First-principles data

According to r2SCAN, BaAlCu2 (R3m) (on the lattice of BaMgCu2) has a DOS within ~0.2 eV of EF of 0.672 states/eV per atom, a mean magnitude of the group velocity on the Fermi surface of 4.727 10⁵ m/s, a directionally averaged bare plasma frequency of 4.839 eV, an ωp (basal plane) of 5.712 eV, a c-axis Drude plasma frequency of 2.234 eV and a direction-averaged ρλ of 14.47 10⁻¹⁶ Ω m².